First-principles data

RPBE on r2SCAN geometries run on TaN in P-62m, Cd migration by the vacancy mechanism, on Ta's site, paired with a vacancy of Ta (remark: not checked against measurements; may not be converged with the cell's size) finished: solute-vacancy binding energy (positive if they attract) = -0.03 eV
PBEsol on r2SCAN geometries run on RuSi in Pm3̄m, no. 221, Rh diffusing by the vacancy mechanism, Si-site substitutional–vacancy pair, vacancy also on the Si site (remark: not checked against measurements) finished: solute-vacancy binding energy (positive if they attract) = -0.01 eV
optB86b-vdW on r2SCAN geometries run on MoC in P6̄m2, no. 187, Cr diffusing by the vacancy mechanism, Mo-site substitutional–vacancy pair, vacancy also on the Mo site (remark: not checked against measurements) finished: solute-vacancy binding energy (positive if they attract) = 0.06 eV
optB86b-vdW on r2SCAN geometries run on Ni₂Al₃ in P3̄m1, no. 164, Re diffusing by the vacancy mechanism, Ni-site substitutional–vacancy pair, vacancy also on the Ni site (remark: not checked against measurements) finished: solute-vacancy binding energy (positive if they attract) = 0.27 eV
PBEsol on r2SCAN geometries run on IrO₂ in P4₂/mnm, no. 136, Cr diffusing by the vacancy mechanism, Ir-site substitutional–vacancy pair, vacancy also on the Ir site (remark: not checked against measurements) finished: solute-vacancy binding energy (positive if they attract) = 0.00 eV
PBEsol on r2SCAN geometries run on TiSi in Pnma, no. 62, Au diffusing by the vacancy mechanism, on the Ti site, paired with a V_Ti, axes b < c < a (remark: not checked against measurements) finished: solute-vacancy binding energy (positive if they attract) = 0.46 eV
RPBE on r2SCAN geometries run on IrAl in Pm-3m, Sc migration by the vacancy mechanism, on Al's site, paired with a vacancy of Al (remark: not checked against measurements) finished: solute-vacancy binding energy (positive if they attract) = 0.00 eV
RPBE on r2SCAN geometries run on MoP in P6̄m2, no. 187, Os diffusing by the vacancy mechanism, P-site substitutional–vacancy pair, vacancy also on the P site (remark: not checked against measurements; the host rearranges differently round the pair and the lone vacancy) finished: solute-vacancy binding energy (positive if they attract) = 0.90 eV
optB86b-vdW on r2SCAN geometries run on MoN in Pnma, no. 62, Ta diffusing by the vacancy mechanism, on the Mo site, paired with a V_Mo, axes b < c < a (remark: not checked against measurements; the perfect host can distort, which makes this less sure) finished: solute-vacancy binding energy (positive if they attract) = 0.26 eV
PBEsol on r2SCAN geometries run on Re in P63/mmc, K migration by the vacancy mechanism, on Re's site, paired with a vacancy of Re (remark: not checked against measurements; may not be converged with the cell's size) finished: solute-vacancy binding energy (positive if they attract) = 1.85 eV
RPBE on r2SCAN geometries run on ScAl in Pm3̄m, no. 221, vanadium diffusing by the vacancy mechanism, Sc-site substitutional–vacancy pair, vacancy also on the Sc site (remark: not checked against measurements) finished: solute-vacancy binding energy (positive if they attract) = 0.16 eV
r2SCAN run on NbSi₂ in P6₂22, no. 180, Mg diffusing by the vacancy mechanism, Si-site substitutional–vacancy pair, vacancy also on the Si site (remark: not checked against measurements) finished: solute-vacancy binding energy (positive if they attract) = 0.16 eV
PBEsol on r2SCAN geometries run on PtAl₂ in Fm3̄m, no. 225, Mo diffusing by the vacancy mechanism, Al-site substitutional–vacancy pair, vacancy also on the Al site (remark: not checked against measurements) finished: solute-vacancy binding energy (positive if they attract) = 0.12 eV
r2SCAN run on NbAl₃ in I4/mmm, no. 139, Ni diffusing by the vacancy mechanism, Al-site substitutional–vacancy pair, vacancy also on the Al site (remark: not checked against measurements) finished: solute-vacancy binding energy (positive if they attract) = -0.20 eV
optB86b-vdW on r2SCAN geometries run on Ti in P63/mmc, Fe migration by the vacancy mechanism, on Ti's site, paired with a vacancy of Ti (remark: not checked against measurements) finished: solute-vacancy binding energy (positive if they attract) = 0.07 eV
RPBE on r2SCAN geometries run on HfC in Fm3̄m, no. 225, Fe diffusing by the vacancy mechanism, C-site substitutional–vacancy pair, vacancy also on the C site (remark: not checked against measurements) finished: solute-vacancy binding energy (positive if they attract) = 0.21 eV
RPBE on r2SCAN geometries run on Mo₃Si in Pm3̄n, no. 223, Pd diffusing by the vacancy mechanism, Mo-site substitutional–vacancy pair, vacancy also on the Mo site (remark: not checked against measurements) finished: solute-vacancy binding energy (positive if they attract) = 1.12 eV
PBEsol on r2SCAN geometries run on Ru2Al3 in I4/mmm, Sb migration by the vacancy mechanism, on Al's site, paired with a vacancy of Al (remark: not checked against measurements) finished: solute-vacancy binding energy (positive if they attract) = 0.66 eV
PBEsol on r2SCAN geometries run on Mo₃Al in Pm3̄n, no. 223, Ni diffusing by the vacancy mechanism, Mo-site substitutional–vacancy pair, vacancy also on the Mo site (remark: not checked against measurements) finished: solute-vacancy binding energy (positive if they attract) = 0.54 eV
r2SCAN run on Ni3Si in Pm-3m, Sn migration by the vacancy mechanism, starting from Sn on Ni's site and a vacancy of Ni, whose lowest pair has Sn moved to Si's site (remark: not checked against measurements; the host rearranges differently round the pair and the lone vacancy) finished: solute-vacancy binding energy (positive if they attract) = 0.71 eV
optB86b-vdW on r2SCAN geometries run on RhAl in Pm3̄m, no. 221, Sc diffusing by the vacancy mechanism, Al-site substitutional–vacancy pair, vacancy also on the Al site (remark: not checked against measurements) finished: solute-vacancy binding energy (positive if they attract) = 0.03 eV
PBEsol on r2SCAN geometries run on TiN in Fm3̄m, no. 225, Ca diffusing by the vacancy mechanism, Ti-site substitutional–vacancy pair, vacancy also on the Ti site (remark: not checked against measurements) finished: solute-vacancy binding energy (positive if they attract) = 0.02 eV
optB86b-vdW on r2SCAN geometries run on RuTi in Pm3̄m, no. 221, Zr diffusing by the vacancy mechanism, Ti-site substitutional–vacancy pair, vacancy also on the Ti site (remark: not checked against measurements) finished: solute-vacancy binding energy (positive if they attract) = 0.14 eV
RPBE on r2SCAN geometries run on Ti₂AlN in P6₃/mmc, no. 194, vanadium diffusing by the vacancy mechanism, Al-site substitutional–vacancy pair, vacancy also on the Al site (remark: not checked against measurements) finished: solute-vacancy binding energy (positive if they attract) = 0.00 eV